Simulation summary

Q: What does r²SCAN give for the (100) surface plane of BeTa₂SiO₈ (I-4m2)?
A: The surface energy is 1.15 J/m2.

Task: estimate the r²SCAN result for the (21-31) surface plane of Dy₆BiO₁₂ (R-3).
Answer: surface energy 0.96 J/m2

Task: estimate the r²SCAN result for the (310) surface plane of Zn₂Sn₂AsP₃ (C2) (remark: may be polar).
Answer: surface energy 0.88 J/m2

Q: What does r²SCAN give for the (10-1) surface of Sr3CaY2MgSn5O18 (P21/m)?
A: The surface energy is 0.98 J/m2.

Q: What does r2SCAN+rVV10 give for the (20-25) surface of Sb3AsO6 (R-3m)?
A: The surface energy is 0.24 J/m2.

Task: estimate the r²SCAN result for the (001) surface plane of TaW₂B (Cmcm).
Answer: surface energy 3.67 J/m2

Task: estimate the r²SCAN result for the (20-1) surface plane of SnGeTe₂ (Cm).
Answer: surface energy 0.21 J/m2

Q: What does r2SCAN+rVV10 give for the (122) surface plane of HgZn₂SbI₃ (Pmm2)?
A: The surface energy is 0.23 J/m2.

Q: What does r2SCAN+rVV10 give for the (0001) surface plane of Tl₂SrSb₄Si₄O₂₀ (P-31m)?
A: The surface energy is 0.10 J/m2.

Q: What does r²SCAN give for the (010) surface plane of Rb₃CuTiS₄ (C222₁) (remark: perhaps lowered by a distortion)?
A: The surface energy is 0.21 J/m2.

Q: What does r2SCAN+rVV10 give for the (102) surface plane of CdZnIn₄Sn₂As₈ (C2)?
A: The surface energy is 0.72 J/m2.

Task: estimate the r²SCAN result for the (101) surface plane of Te₈S (C2).
Answer: surface energy 0.09 J/m2

Q: What does r2SCAN+rVV10 give for the (0001) surface plane of Hf₄BiN₂ (R-3m)?
A: The surface energy is 0.20 J/m2.

Q: What does r²SCAN give for the (100) surface plane of Ni₆SbO₈ (Fm-3m)?
A: The surface energy is 0.43 J/m2.

Task: estimate the r²SCAN result for the (0001) surface of Y3MnNi8 (R3m).
Answer: surface energy 1.63 J/m2

Q: What does r²SCAN give for the (121) surface of Li4La3Pt4 (Immm)?
A: The surface energy is 0.89 J/m2.

Q: What does r²SCAN give for the (100) surface of ZnAl2S4 (Fd-3m) (remark: may be polar)?
A: The surface energy is 0.87 J/m2.

Q: What does r²SCAN give for the (111) surface plane of ErScNb₂Ru₄ (P4/mmm)?
A: The surface energy is 2.43 J/m2.

Task: estimate the r2SCAN+rVV10 result for the (001) surface of P4O6Se (P21/c).
Answer: surface energy 0.14 J/m2

Q: What does r²SCAN give for the (100) surface plane of Ag₂AuCrS₄ (Pbam)?
A: The surface energy is 0.40 J/m2.

Q: What does r²SCAN give for the (100) surface plane of CuAu₂TaTe₄ (P-42m) (remark: may be polar)?
A: The surface energy is 0.43 J/m2.

Q: What does r²SCAN give for the (100) surface plane of Sr₂AlRhO₆ (Fm-3m)?
A: The surface energy is 1.37 J/m2.

Q: What does r2SCAN+rVV10 give for the (001) surface plane of EuBe₈As₂P₄ (Immm)?
A: The surface energy is 1.04 J/m2.

Task: estimate the r²SCAN result for the (0001) surface plane of V₂Mo₃ (R-3m).
Answer: surface energy 3.29 J/m2

Q: What does r²SCAN give for the (010) surface of TlCuTiS3 (Cmcm)?
A: The surface energy is 0.25 J/m2.

Task: estimate the r2SCAN+rVV10 result for the (121) surface of (SF3)(BF4) (P-4).
Answer: surface energy 0.10 J/m2

Task: estimate the r2SCAN+rVV10 result for the (001) surface of Li2Sr3Ge3 (Cmcm).
Answer: surface energy 0.81 J/m2

Q: What does r²SCAN give for the (100) surface plane of Na₂BaMo₂O₈ (C2/c)?
A: The surface energy is 0.20 J/m2.

Task: estimate the r²SCAN result for the (10-1) surface of Zr2TiO6 (P21/c).
Answer: surface energy 1.21 J/m2

Task: estimate the r²SCAN result for the (01-12) surface plane of CaLa₃Rh₈ (R3m).
Answer: surface energy 1.54 J/m2

Task: estimate the r2SCAN+rVV10 result for the (011) surface of In4P2Te3 (Imm2).
Answer: surface energy 0.58 J/m2

Q: What does r²SCAN give for the (001) surface of Sc3MgAl7Ge (Pmmm)?
A: The surface energy is 0.90 J/m2.